- zirconium monochloride, neutral Cl-on-Zr antisite (Cl_Zr) in a sheet, 36-atom cell: DFT-r2SCAN thickness between the outermost atoms 6.208 Å, mean radial displacement of the defect's first coordination shell (positive outward) -0.045 Å, maximum change in position of a host atom 0.169 Å
- Se10 Sn1 Zr4, substitutional Sc on the Zr site (Sc_Zr) (site 1 of 2) in a sheet, 12.5% Sc: DFT-r2SCAN thickness between the outermost atoms 3.499 Å, mean distance between the dopant and its 6 nearest neighbours 2.712 Å, relative variation of the area per atom -0.905 %
- Ga4 S1 Se1 Te2, neutral vacant Ga site (Va_Ga) (site 7 of 8) in a sheet, 32-atom cell: DFT-r2SCAN thickness between the outermost atoms 5.333 Å, mean radial displacement of the defect's first coordination shell (positive outward) 0.083 Å, maximum change in position of a host atom 0.657 Å
- tetragonal strontium hydride iodide in P4/nmm, #129, 2D sheet, 1 layer: HSE06+D3 thickness between the outermost atoms 5.820 Å, lattice parameter along the a axis 4.237 Å
- RuTlOCl4, neutral Ru vacancy in a sheet, 28-atom cell: DFT-r2SCAN thickness between the outermost atoms 3.514 Å, maximum change in position of a host atom 0.376 Å
- HfZrS2Se2, Bi substituting for Zr in a sheet, 25% Bi: DFT-r2SCAN thickness between the outermost atoms 3.271 Å, mean distance between the dopant and its 6 nearest neighbours 2.828 Å, relative variation of the area per atom 1.494 %
- BiSb2GaSe6, neutral Se-on-Sb antisite (6-fold site) in a sheet, 20-atom cell: DFT-PBEsol thickness between the outermost atoms 7.463 Å, mean radial displacement of the defect's first coordination shell (positive outward) 0.073 Å, maximum change in position of a host atom 0.392 Å
- PtTeSe4, Li substituting for Pt in a sheet, 12.5% Li: DFT-r2SCAN thickness between the outermost atoms 3.751 Å, mean distance between the dopant and its 6 nearest neighbours 2.769 Å, relative variation of the area per atom 0.033 %
- rhombohedral H1 Se2 V1 in R3m, #160, 2D sheet, 1 layer: r2SCAN+D3(BJ) thickness between the outermost atoms 3.357 Å, lattice parameter along the a axis 3.237 Å
- H2 I1 Na3, thin (100)-oriented layer, about 9 Å thick (on the ordered crystal's own axes), with Ag for the outermost Na: DFT-PBEsol thickness between the outermost atoms 6.813 Å, shortest interatomic distance between a substituted site and the remainder of the film 1.772 Å
- Br1 H2 Lu1, neutral vacant Br site (Va_Br) in a sheet, 32-atom cell: DFT-r2SCAN thickness between the outermost atoms 6.943 Å, mean radial displacement of the defect's first coordination shell (positive outward) -0.028 Å, maximum change in position of a host atom 0.089 Å
- CuC2NH2Br, substitutional Te on the Br site (Te_Br) in a sheet, 16.7% Te: DFT-r2SCAN thickness between the outermost atoms 4.215 Å, mean distance between the dopant and its 3 nearest neighbours 2.502 Å, relative variation of the area per atom 2.750 %
- scandium tribromide, substitutional Se on the Br site (Se_Br) in a sheet, 4.17% Se: DFT-HSE06 thickness between the outermost atoms 3.185 Å, mean distance between the dopant and its 2 nearest neighbours 2.690 Å, relative variation of the area per atom -0.220 %
- Ni2PtF8, (001) film, about 8 Å thick (on the ordered crystal's own axes), with H for the outermost F: DFT-PBEsol thickness between the outermost atoms 8.230 Å, shortest interatomic distance between a substituted site and the remainder of the film 1.523 Å
- arsenic(III) selenide, substitutional Si on the As site (Si_As) (6-fold site) in a sheet, 6.25% Si: DFT-r2SCAN thickness between the outermost atoms 6.040 Å, mean distance between the dopant and its 6 nearest neighbours 2.491 Å, relative variation of the area per atom 0.351 %
- HfTiVSe6, neutral Se vacancy (next to 1 Hf and 2 Ti) in a sheet, 27-atom cell: DFT-r2SCAN thickness between the outermost atoms 3.251 Å, mean radial displacement of the defect's first coordination shell (positive outward) 0.335 Å, maximum change in position of a host atom 0.364 Å
- In1 S1 Sb1 Se2, neutral vacant Se site (Va_Se) (next to 3 Sb) in a sheet, 35-atom cell: DFT-r2SCAN thickness between the outermost atoms 6.774 Å, mean radial displacement of the defect's first coordination shell (positive outward) -0.199 Å, maximum change in position of a host atom 0.317 Å
- Hf1 Nb1 S6 Zr1, neutral vacant Hf site (Va_Hf) in a sheet, 36-atom cell: DFT-r2SCAN thickness between the outermost atoms 2.924 Å, mean radial displacement of the defect's first coordination shell (positive outward) 0.067 Å, maximum change in position of a host atom 0.206 Å
- Ga1 In1 S1 Te1, neutral Te-on-S antisite (Te_S) in a sheet, 36-atom cell: DFT-HSE06 thickness between the outermost atoms 5.485 Å, mean radial displacement of the defect's first coordination shell (positive outward) 0.055 Å, maximum change in position of a host atom 0.079 Å
- Cd1 I4 V1, neutral vacant Cd site (Va_Cd) in a sheet, 36-atom cell: DFT-r2SCAN thickness between the outermost atoms 3.367 Å, mean radial displacement of the defect's first coordination shell (positive outward) 0.046 Å, maximum change in position of a host atom 0.182 Å
- Cl6 Mg2 Mn1, neutral Mn-on-Mg antisite (Mn_Mg) in a sheet, 27-atom cell: DFT-HSE06 thickness between the outermost atoms 2.771 Å, mean radial displacement of the defect's first coordination shell (positive outward) 0.033 Å, maximum change in position of a host atom 0.034 Å
- ordered ZrSe1.5Te0.5, neutral vacant Zr site (Va_Zr) (next to 4 Se and 2 Te) in a sheet, 24-atom cell: DFT-r2SCAN thickness between the outermost atoms 3.676 Å, mean radial displacement of the defect's first coordination shell (positive outward) -0.127 Å, maximum change in position of a host atom 1.848 Å
- Co1 Cu1 H6 K2, thin (11-20)-oriented layer, about 11 Å thick (on the ordered crystal's own axes), with Br for the outermost H: DFT-PBEsol thickness between the outermost atoms 12.22 Å, shortest interatomic distance between a substituted site and the remainder of the film 2.455 Å
- bismuth selenobromide, neutral vacant Se site (Va_Se) in a sheet, 36-atom cell: DFT-HSE06 thickness between the outermost atoms 3.437 Å, mean radial displacement of the defect's first coordination shell (positive outward) -0.154 Å, maximum change in position of a host atom 0.175 Å
- HfSn2S3Se3, Pb substituting for Sn (next to 4 S and 2 Se) in a sheet, 25% Pb: DFT-HSE06 thickness between the outermost atoms 3.080 Å, mean distance between the dopant and its 6 nearest neighbours 2.710 Å, relative variation of the area per atom 1.244 %
- In2 S5 Zn2, neutral vacant In site (Va_In) (4-fold site) in a sheet, 36-atom cell: DFT-r2SCAN thickness between the outermost atoms 12.41 Å, mean radial displacement of the defect's first coordination shell (positive outward) -0.218 Å, maximum change in position of a host atom 0.382 Å
- S6 Ta1 Zr2, neutral Ta-on-Zr antisite (Ta_Zr) in a sheet, 27-atom cell: DFT-r2SCAN (remark: doubtful: the cells may differ in a second way, such as a distortion that only some of them made, so their differences needn't come from the stated change) thickness between the outermost atoms 3.254 Å, maximum change in position of a host atom 0.326 Å
- Sb2 Sc2 Se3 Te3, substitutional Pb on the Sb site (Pb_Sb) (3-fold site) in a sheet, 12.5% Pb: DFT-r2SCAN thickness between the outermost atoms 7.140 Å, mean distance between the dopant and its 3 nearest neighbours 3.005 Å, relative variation of the area per atom -0.692 %
- Cr1 Cu2 S4, neutral Cu-on-S antisite (Cu_S) in a sheet, 28-atom cell: DFT-PBEsol thickness between the outermost atoms 2.755 Å, mean radial displacement of the defect's first coordination shell (positive outward) 0.139 Å, maximum change in position of a host atom 0.319 Å
- ordered GaTe0.5Se0.5, neutral vacant Se site (Va_Se) in a sheet, 32-atom cell: DFT-HSE06 thickness between the outermost atoms 5.286 Å, mean radial displacement of the defect's first coordination shell (positive outward) -0.259 Å, maximum change in position of a host atom 0.653 Å
- Mo1 Nb1 S6 V1, neutral vacant S site (Va_S) (next to 2 Mo and 1 V) in a sheet, 27-atom cell: DFT-r2SCAN thickness between the outermost atoms 3.200 Å, mean radial displacement of the defect's first coordination shell (positive outward) 0.208 Å, maximum change in position of a host atom 0.545 Å
- tungsten telluride, substitutional Se on the Te site (Se_Te) in a sheet, 7.14% Se: DFT-HSE06 thickness between the outermost atoms 3.675 Å, mean distance between the dopant and its 3 nearest neighbours 2.531 Å, relative variation of the area per atom -1.008 %